First-principles data

Within ωB97M-V/SMD//B3LYP-D4, the first transition state in the aqueous cleavage of the Si-O bond of Si(OH)2F-OH by OH⁻ (3 further explicit waters, etchant at 1 mol/L, associative path; at this point: Si-O forms) is found to have a WBI(Si–O_leaving) of 0.79, a central Si atomic charge (IAO) of 1.97 e, an IAO charge on the leaving O of -0.94 e and a Wiberg bond index (WBI) for the incipient Si–O bond of 0.13.
Si(OSiH3)F2-OSiH3 + H3O⁺ (aq), TS3 of acid hydrolysis of Si-O, SiO2 cluster model (1 further explicit water, etchant at 1 mol/L, associative path; at this point: H transfer) was studied in ωB97M-V/SMD//B3LYP-D4, where its WBI(Si–O_leaving) equals 0.75, its central Si atomic charge (IAO) equals 2.02 e and its IAO charge on the leaving O equals -1.02 e.
Within ωB97M-V/SMD//B3LYP-D4, the fourth transition state in the aqueous cleavage of the Si-O bond of SiF2-O in the ring SiF2O(SiH2O) (a cluster model of strained SiO2) by H3PO4 (3 further explicit waters, etchant at 1 mol/L, associative path; at this point: H transfer) is found to have a WBI(Si–O_leaving) of 0.45, a central Si atomic charge (IAO) of 1.92 e and an IAO charge on the leaving O of -0.93 e.
the first transition state in the aqueous cleavage of the Si-O bond of Si-OH at a corner of the cage Si4O6, whose other corners bear H (a cluster model of SiO2) by water (helped by H3PO4) (3 further explicit waters, etchant at 1 mol/L, associative path; at this point: Si-O forms) was studied in ωB97M-V/SMD//B3LYP-D4, where its WBI(Si–O_leaving) equals 0.84, its central Si atomic charge (IAO) equals 1.88 e, its IAO charge on the leaving O equals -0.87 e and its Wiberg bond index (WBI) for the incipient Si–O bond equals 0.18.
Within ωB97M-V/SMD//B3LYP-D4, the third intermediate in the aqueous cleavage of the Si-O bond of SiF3-OGa(OH)2(H2O) (a cluster model of a silicate of Ga) by OH⁻ (3 further explicit waters, etchant at 1 mol/L, associative path; at this point: adduct) is found to have a WBI(Si–O_leaving) of 0.59, a central Si atomic charge (IAO) of 2.01 e and an IAO charge on the leaving O of -0.85 e.
the intermediate in the aqueous cleavage of the Si-O bond of Si(CH3)2(OH)-OSiH3 (a cluster model of a low-k organosilicate) by F⁻ with NH4⁺ (3 further explicit waters, etchant at 1 mol/L, its parts already together, associative path; at this point: adduct) was studied in ωB97M-V/SMD//B3LYP-D4, where its WBI(Si–O_leaving) equals 0.51, its central Si atomic charge (IAO) equals 1.68 e, its IAO charge on the leaving O equals -1.02 e and its Si–F Wiberg index for the newly created bond equals 0.35.
Within ωB97M-V/SMD//B3LYP-D4, the first transition state in the aqueous cleavage of the Si-O bond of Si(CH2CH2CF3)(OH)2-OSiH3 (a cluster model of a low-k film or a silane's monolayer) by water (helped by H3PO4) (3 further explicit waters, etchant at 1 mol/L, associative path; at this point: Si-O forms) is found to have a WBI(Si–O_leaving) of 0.61, a central Si atomic charge (IAO) of 1.78 e, an IAO charge on the leaving O of -1.00 e and a Wiberg bond index (WBI) for the incipient Si–O bond of 0.21.
Within ωB97M-V/SMD//B3LYP-D4, the intermediate in the aqueous cleavage of the Si-O bond of Si(OH)2F-OSi(OH)3 (a cluster model of SiO2) by F⁻ (4 further explicit waters, etchant at 1 mol/L, associative path; at this point: adduct) is found to have a WBI(Si–O_leaving) of 0.67, a central Si atomic charge (IAO) of 1.95 e and an IAO charge on the leaving O of -1.03 e.
the second transition state in the aqueous cleavage of the Si-O bond of Si(NH2)2(OH)-OSiH3 (a cluster model of silicon oxynitride) by H2PO4⁻ (3 further explicit waters, etchant at 1 mol/L, associative path; at this point: Si-O breaks and H transfer) was studied in ωB97M-V/SMD//B3LYP-D4, where its WBI(Si–O_leaving) equals 0.20, its central Si atomic charge (IAO) equals 1.82 e and its IAO charge on the leaving O equals -0.88 e.
the intermediate in the aqueous cleavage of the Si-O bond of Si(CH3)2(OH)-OSiH3 (a cluster model of a low-k organosilicate) by HO2⁻ (keeping its O-O bond) (3 further explicit waters, etchant at 1 mol/L, associative path; at this point: adduct) was studied in ωB97M-V/SMD//B3LYP-D4, where its WBI(Si–O_leaving) equals 0.49, its central Si atomic charge (IAO) equals 1.64 e and its IAO charge on the leaving O equals -1.02 e.
Within ωB97M-V/SMD//B3LYP-D4, the second transition state in the aqueous cleavage of the Si-O bond of Si(OH)F2-OSi(OH)3 (a cluster model of SiO2) by HF with HCl (3 further explicit waters, etchant at 1 mol/L, its parts already together, associative path; at this point: H transfer) is found to have a WBI(Si–O_leaving) of 0.44, a central Si atomic charge (IAO) of 2.04 e and an IAO charge on the leaving O of -0.90 e.
the second transition state in the aqueous cleavage of the Si-O bond of Si(OH)3-OH by acid hydrolysis with H3O⁺ (2 further explicit waters, etchant at 1 mol/L, associative path; at this point: Si-O breaks and H transfer) was studied in ωB97M-V/SMD//B3LYP-D4, where its WBI(Si–O_leaving) equals 0.28, its central Si atomic charge (IAO) equals 1.91 e and its IAO charge on the leaving O equals -0.69 e.
the first intermediate in the aqueous cleavage of the Si-O bond of Si(OSi(OH)3)2F-OSi(OH)3 (a cluster model of SiO2) by OH⁻ (3 further explicit waters, etchant at 1 mol/L, associative path; at this point: adduct) was studied in ωB97M-V/SMD//B3LYP-D4, where its WBI(Si–O_leaving) equals 0.69, its central Si atomic charge (IAO) equals 1.95 e and its IAO charge on the leaving O equals -1.02 e.
the intermediate in the aqueous cleavage of the Si-O bond of Si(C2H5)(CH3)2-OSiH3 (a cluster model of a silylated oxide or low-k film) by HF2⁻ (3 further explicit waters, etchant at 1 mol/L, associative path; at this point: adduct) was studied in ωB97M-V/SMD//B3LYP-D4, where its WBI(Si–O_leaving) equals 0.45, its central Si atomic charge (IAO) equals 1.52 e, its IAO charge on the leaving O equals -0.97 e and its Si–F Wiberg index for the newly created bond equals 0.30.
Within ωB97M-V/SMD//B3LYP-D4, the second transition state in the aqueous cleavage of the Si-O bond of Si(OH)3-OGe(OH)3 (a cluster model of SiGe's oxide) by HF2⁻ with NH4⁺ (3 further explicit waters, etchant at 1 mol/L, its parts already together, associative path; at this point: H transfer) is found to have a WBI(Si–O_leaving) of 0.44, a central Si atomic charge (IAO) of 1.92 e and an IAO charge on the leaving O of -0.87 e.
Within ωB97M-V/SMD//B3LYP-D4, the fourth transition state in the aqueous cleavage of the Si-O bond of SiF3-OSiH3 (a cluster model of SiO2) by acetic acid (3 further explicit waters, etchant at 1 mol/L, associative path; at this point: Si-O breaks) is found to have a WBI(Si–O_leaving) of 0.07, a central Si atomic charge (IAO) of 2.01 e and an IAO charge on the leaving O of -0.91 e.
the first intermediate in the aqueous cleavage of the Si-O bond of Si(OH)3-OH by water (6 further explicit waters, in pure water, associative path; at this point: adduct) was studied in ωB97M-V/SMD//B3LYP-D4, where its WBI(Si–O_leaving) equals 0.57, its central Si atomic charge (IAO) equals 1.87 e and its IAO charge on the leaving O equals -0.92 e.
the intermediate in the aqueous cleavage of the Si-O bond of Si(OSiH3)(CH3)2-OSiH3 (a cluster model of a low-k organosilicate) by water (helped by NH3) (3 further explicit waters, etchant at 1 mol/L, associative path; at this point: adduct) was studied in ωB97M-V/SMD//B3LYP-D4, where its WBI(Si–O_leaving) equals 0.44, its central Si atomic charge (IAO) equals 1.64 e and its IAO charge on the leaving O equals -1.01 e.
Within ωB97M-V/SMD//B3LYP-D4, the first reaction intermediate in the H3O⁺-assisted hydrolytic scission of the Si–O linkage of Si(OH)F2–OSiH3 (modelling SiO2) in water (2 further explicit waters, etchant at 1 mol/L, associative path; at this point: adduct) is found to have a WBI(Si–O_leaving) of 0.72, a central Si atomic charge (IAO) of 2.00 e and an IAO charge on the leaving O of -1.03 e.
Within ωB97M-V/SMD//B3LYP-D4, the second transition state in the aqueous cleavage of the Si-O bond of Si(OH)3-OAs(OH)2 (a cluster model of arsenic-doped oxide) by HO2⁻ (keeping its O-O bond) (3 further explicit waters, etchant at 1 mol/L, associative path; at this point: Si-O breaks) is found to have a WBI(Si–O_leaving) of 0.25, a central Si atomic charge (IAO) of 1.86 e and an IAO charge on the leaving O of -0.94 e.
Within ωB97M-V/SMD//B3LYP-D4, the 2nd TS of Si-O scission in SiO2 wet etching (etchant H3PO4, water solvent, cluster model Si(OH)F2-OSiH3) (no further explicit waters, etchant at 1 mol/L, associative path; at this point: H transfer) is found to have a WBI(Si–O_leaving) of 0.48, a central Si atomic charge (IAO) of 1.99 e and an IAO charge on the leaving O of -0.94 e.
the first transition state in the aqueous cleavage of the Si-O bond of Si(OH)3-OC(O)CH3 (a cluster model of deposited SiO2) by H3PO4 (3 further explicit waters, etchant at 1 mol/L, associative path; at this point: Si-O forms) was studied in ωB97M-V/SMD//B3LYP-D4, where its WBI(Si–O_leaving) equals 0.55, its central Si atomic charge (IAO) equals 1.90 e, its IAO charge on the leaving O equals -0.67 e and its Wiberg bond index (WBI) for the incipient Si–O bond equals 0.24.
the first transition state in the aqueous cleavage of the Si-O bond of Si(OSiH3)2(OH)-OH (a cluster model of SiO2) by two HF (3 further explicit waters, etchant at 1 mol/L, its parts already together, associative path; at this point: Si-F forms and H transfer) was studied in ωB97M-V/SMD//B3LYP-D4, where its WBI(Si–O_leaving) equals 0.75, its central Si atomic charge (IAO) equals 1.90 e, its IAO charge on the leaving O equals -0.90 e and its Wiberg bond index (WBI) for the incipient Si–F bond equals 0.24.
the second transition state in the aqueous cleavage of the Si-O bond of Si(OH)F2-OH by HF with H3PO4 (3 further explicit waters, etchant at 1 mol/L, its parts already together, associative path; at this point: H transfer) was studied in ωB97M-V/SMD//B3LYP-D4, where its WBI(Si–O_leaving) equals 0.61, its central Si atomic charge (IAO) equals 2.03 e and its IAO charge on the leaving O equals -0.78 e.
the third transition state in the aqueous cleavage of the Si-O bond of Si(OSiH3)2(OH)-OH (a cluster model of SiO2) by HO2⁻ (keeping its O-O bond) (3 further explicit waters, etchant at 1 mol/L, associative path; at this point: Si-O breaks) was studied in ωB97M-V/SMD//B3LYP-D4, where its WBI(Si–O_leaving) equals 0.25, its central Si atomic charge (IAO) equals 1.87 e and its IAO charge on the leaving O equals -0.75 e.
the first intermediate of Si-O bond rupture by H2O in Si(OH)2F-OSiH3 (cluster representation of SiO2) in aqueous solution (6 further explicit waters, in pure water, associative path; at this point: adduct) was studied in ωB97M-V/SMD//B3LYP-D4, where its WBI(Si–O_leaving) equals 0.69, its central Si atomic charge (IAO) equals 1.92 e and its IAO charge on the leaving O equals -1.02 e.
Within ωB97M-V/SMD//B3LYP-D4, the first intermediate in the aqueous cleavage of the Si-O bond of SiF3-OSiH3 (a cluster model of SiO2) by H3PO4 (1 further explicit water, etchant at 1 mol/L, associative path; at this point: adduct) is found to have a WBI(Si–O_leaving) of 0.68, a central Si atomic charge (IAO) of 2.03 e and an IAO charge on the leaving O of -1.01 e.
Within ωB97M-V/SMD//B3LYP-D4, the intermediate in the aqueous cleavage of the Si-O bond of Si(CH2OH)(OH)2-OSiH3 (a cluster model of a low-k film or a silane's monolayer) by HF2⁻ (3 further explicit waters, etchant at 1 mol/L, associative path; at this point: adduct) is found to have a WBI(Si–O_leaving) of 0.53, a central Si atomic charge (IAO) of 1.80 e, an IAO charge on the leaving O of -1.03 e and a Si–F Wiberg index for the newly created bond of 0.46.
the intermediate in the aqueous cleavage of the Si-O bond of SiF-O at a corner of the cube Si8O12, whose other corners bear H (a cluster model of SiO2) by F⁻ (3 further explicit waters, etchant at 1 mol/L, associative path; at this point: adduct) was studied in ωB97M-V/SMD//B3LYP-D4, where its WBI(Si–O_leaving) equals 0.66, its central Si atomic charge (IAO) equals 1.96 e and its IAO charge on the leaving O equals -1.01 e.
Within ωB97M-V/SMD//B3LYP-D4, the second intermediate of Si–O bond scission in Si(OSiH3)F2–OSiH3 (SiO2 cluster model) by aqueous F⁻ (1 further explicit water, etchant at 1 mol/L, associative path; at this point: adduct) is found to have a WBI(Si–O_leaving) of 0.58, a central Si atomic charge (IAO) of 1.94 e and an IAO charge on the leaving O of -1.03 e.
Within ωB97M-V/SMD//B3LYP-D4, the first transition state in the aqueous cleavage of the Si-O bond of Si(C(CH3)3)(OH)2-OSiH3 (a cluster model of a low-k film or a silane's monolayer) by H3PO4 (3 further explicit waters, etchant at 1 mol/L, associative path; at this point: Si-O forms and H transfer) is found to have a WBI(Si–O_leaving) of 0.75, a central Si atomic charge (IAO) of 1.77 e, an IAO charge on the leaving O of -1.00 e and a Wiberg bond index (WBI) for the incipient Si–O bond of 0.19.
the second transition state in the aqueous cleavage of the Si-O bond of Si(OH)2-O in the ring Si(OH)2O(SiH2O)2 (a cluster model of strained SiO2) by HF with HCl (3 further explicit waters, etchant at 1 mol/L, its parts already together, associative path; at this point: H transfer) was studied in ωB97M-V/SMD//B3LYP-D4 (remark: the vibrations don't confirm a saddle), where its WBI(Si–O_leaving) equals 0.52, its central Si atomic charge (IAO) equals 1.93 e and its IAO charge on the leaving O equals -1.01 e.